DFT results

Within r2SCAN shifted to the HSE06 gap, Ba<sub>2</sub>YInO<sub>5</sub> [Cmc2<sub>1</sub>, No. 36] is found to have a refractive index along the a axis at 589 nm of 2.01, an index of refraction along b at a wavelength of 589 nm of 2.02 and a n<sub>c</sub>(589 nm) of 1.97.
La<sub>2</sub>Ga<sub>2</sub>Al<sub>5</sub> [P4/mmm, No. 123] was studied in r2SCAN, where its ρ × λ (worst axis) equals 31.3 ×10⁻¹⁶ Ω m².